DFT results

With rev-vdW-DF2, we obtain for CH3CH2CH3 adsorbed on C49 TiSi2(021) with Si termination (a < c < b setting) an internal C-C bond length of the adsorbate of 1.53 angstrom.